amorphous InGaZnO_x (In/Ga/Zn molar ratio 4/1/1), O atom (bonded to 3 In; to 3 In and 1 Zn without the defect; 2.28 Å from the defect) at an O vacancy (charge +2; the missing O was bonded to 3 In; nearest metals In at 2.3 Å, In at 2.4 Å, In at 2.8 Å, In at 3.6 Å and In at 3.6 Å) by DFT-r2SCAN (remark: such values missed their lab check; a learned potential made the glass; includes a lasting rearrangement of the glass) -> ¹⁷O quadrupolar coupling constant C_Q 4.45 MHz, η_Q 0.76
Bi_1 on clean MgO(100), adsorbed without reacting with the surface by HSE06+D3(BJ)//r2SCAN+rVV10 (remark: the same calculation in r2SCAN+rVV10 missed its lab check) -> binding energy relative to the free atom (positive = bound) 0.69 eV
bimolecular gas-phase exchange SiH3OCH3 + AlH3 → SiH4 + AlH2(CH3O) by transition-state theory with Eckart tunneling on r2SCAN-D4//ωB97X-D3(BJ) (remark: not checked against measurements; overstated, as the saddle lies below the reactants) -> log₁₀ of the rate coefficient in cm³ molecule⁻¹ s⁻¹ at 100 °C in the high-pressure limit -9.3, log₁₀ of the rate coefficient in cm³ molecule⁻¹ s⁻¹ at 200 °C in the high-pressure limit -9.3, log₁₀ of the rate coefficient in cm³ molecule⁻¹ s⁻¹ at 300 °C in the high-pressure limit -9.4, log₁₀ of the rate coefficient in cm³ molecule⁻¹ s⁻¹ at 400 °C in the high-pressure limit -9.7
the gas-phase abstraction AlH(CH3)2 + F → Al(CH3)2 + HF by PW6B95-D3(BJ)//ωB97X-D3(BJ) -> Δ_rH(298 K) -208.3 kJ mol⁻¹
α-cristobalite SiO2(101) with 4.9 NH2 per 100 Å², etch step (*O)SiF3 + Cl2(g) → *OCl + SiClF3(g) (Cl2 breaking the last Si-O back bond; once the site has reacted with 2 HF), simulation cell of 1.63 nm² by rev-vdW-DF2//r2SCAN+rVV10 (remark: r2SCAN+rVV10 missed its lab check on barriers; a lower path may exist; the surface is metastable, as it has a lower form) -> energy barrier from the adsorbed reactants to the transition state 3.03 eV, transition-state energy minus the sum of the isolated reactant energies 2.47 eV, reverse barrier height measured from the adsorbed product state 1.31 eV
bimolecular gas-phase exchange GaH2(C2H5) + BH3 → GaH3 + BH2CH2CH3 by collision theory for hard spheres 5 Å across (remark: not checked against measurements; no saddle was found, and the real rate may be far lower) -> upper limit to log₁₀ k at 100 °C (high-pressure limit, k in cm³ molecule⁻¹ s⁻¹) -9.2, upper limit to log₁₀ k at 200 °C (high-pressure limit, k in cm³ molecule⁻¹ s⁻¹) -9.1, upper limit to log₁₀ k at 300 °C (high-pressure limit, k in cm³ molecule⁻¹ s⁻¹) -9.1, upper limit to log₁₀ k at 400 °C (high-pressure limit, k in cm³ molecule⁻¹ s⁻¹) -9.1
reaction MoH2Cp2* → MoH2(Cp)* + (Cp)* on Mo(321) by harmonic transition-state theory on r2SCAN+rVV10//rev-vdW-DF2 (remark: the same calculation in rev-vdW-DF2 missed its lab check on barriers; an adsorbate's ring lies on the surface, and has nearly left its metal; the saddle has no imaginary mode on a rigid slab; it probably has a faster way to split) -> log10 k_fwd (s⁻¹) at 200 °C 12.5, log10 k_fwd (s⁻¹) at 300 °C 12.6, log10 k_fwd (s⁻¹) at 400 °C 12.6
amorphous Ga-Zn oxide (Ga:Zn = 2:1), H atom (neighbours Ga at 1.67 Å (which has 3 O), Ga at 1.73 Å (3 O); nearest O at 2.53 and 2.65 Å; H at 2.05 Å) at an O vacancy holding two H (charge 0; as two H on metals; the missing O was bonded to 3 Ga; nearest metals Ga at 1.8 Å, Ga at 2.1 Å, Ga at 2.2 Å, Zn at 3.4 Å and Ga at 3.5 Å) by LAK on r2SCAN geometries (remark: such values missed their lab check, which had only other elements; a learned potential made the glass) -> quadrupolar coupling C_Q(²H) 0.097 MHz, η_Q 0.04
clean rutile SnO2 (110) surface, ordered monolayer of the thiol C12H23F3S (R-SH → RS* + H*, R = 12,12,12-trifluorododecyl, H* on a surface anion), grafting density 3.11 molecules/nm², 2 per simulation cell by rev-vdW-DF2 (remark: sensitive to the slab's thickness) -> N_gauche in the tails 0 per cell, mean molecule–substrate bond count 1 per molecule, average adsorbate–substrate bond length d(S–Sn) 2.51 Å
tantalum heminitride (P-31m), vacancy-mediated migration of Mg, substituting for Ta, as a complex with a vacant Ta site by PBEsol on r2SCAN geometries (remark: the same calculation in r2SCAN missed its lab check) -> activation energy of diffusion at a fixed vacancy concentration 3.81 eV
interstitial H near the interface of SiO2 on Si0.75Ge0.25(110) strained to Si, site in a-SiO2 at 1.3 Å from interface no. 1, bound to 1 O in the +1 state and to 1 Si in the -1 state by DFT-HSE06 (remark: one site in one model; a metastable level; its rebonding leaves an atom further out short of a bond; this method missed its lab check) -> vertical trap level above E_V of Si0.75Ge0.25, charge state 0 → -1 0.68 eV, E_relax after vertical transition (0 → -1) 0.42 eV, mass-weighted atomic displacement on charge capture or emission, ΔQ (0/-1) 4.2 amu^½ Å
Si(100)-(2×1), with one OH and one H on each dimer, and every OH on the same side of the row, Ni atom (in C10H10Ni; bonded to 8 C) of reacted NiCp2 (inserted into a surface Si-Si bond), coverage 0.85 per nm² by r2SCAN ΔSCF on r2SCAN+rVV10 geometries (remark: its lab check passed, but had no case like this; the surface is metastable, as it has a lower form; its calibration, in a metal, may not carry over; other products may be lower; less sure for a transition metal in a compound) -> Ni 2p3/2 core ionization energy (relative to the vacuum level of the surface with no adsorbate, calibrated using one experimental peak) 858.16 eV
the reaction Ru(EtCp)2* → Ru(cyclo[C(CHCH3)CHCHCHCH])(EtCp)* + H* on Al-terminated RuAl(100) precovered with 2.5 CH3 per nm², 1.61 nm² cell by harmonic transition-state theory on r2SCAN+rVV10//rev-vdW-DF2 (remark: the same calculation in rev-vdW-DF2 missed its lab check on clean surfaces' barriers; any barrier to entering the layer is left out; may be too fast, as any rise to the separated fragments isn't counted) -> log10(s_r) at 300 °C, with s_r the reactive sticking coefficient without blocking by the layer -6.1
monoclinic gallia, Sr incorporated on the Ga sublattice, Ga sublattice position coordinated by 6 O atoms, mean separation 2.00 Å, total spin magnetization 1 μB (charge state +2), 2 μB (charge state +1) by DFT-r2SCAN (remark: the same atoms are lower as another defect; the spin is unsure; may be a broken-symmetry spin state; one charge would lose its carrier to a band; this method missed its lab check) -> ε(2+/1+) − E_v -0.25 eV, E_c − ε(2+/1+) 3.27 eV
the aqueous oxidation of the Si-H bond of Si(OH)3-H by H2O2 with F⁻, 3 further explicit waters, etchant at 1 mol/L, its parts already together, multistep oxidation by ωB97M-V/SMD//B3LYP-D4 (remark: this method missed its lab check) -> ΔE_elec of the reactant complex vs. separated reactants -61.2 kJ mol⁻¹, TS1 electronic energy relative to infinitely separated reactants (Si-O bond forming, 3 H transfers) 25.7 kJ mol⁻¹, electronic energy ΔE of the addition intermediate referenced to the free reactants 1.0 kJ mol⁻¹, electronic energy of the exit-channel complex relative to the separated-reactant asymptote -509.7 kJ mol⁻¹
indium gallium zinc oxide (P2/m), Li-F pair (Li_{Zn}–F_{i}), Ga and Zn ordered in rows, charge +1, spin 3/2, about C1 symmetry, nucleus: Li with 1 F at 1.87 Å and 3 O at 1.94 to 2.22 Å, part of the defect, 2.41 Å from the atom with the most spin by PBEsol on HSE06 geometries -> ⁷Li isotropic hyperfine coupling constant -0.34 MHz, anisotropic ⁷Li hyperfine constant b (A∥ = a + 2b) 0.53 MHz, C_Q(⁷Li) -0.22 MHz, atomic spin population (Voronoi partitioning) 0.003 electrons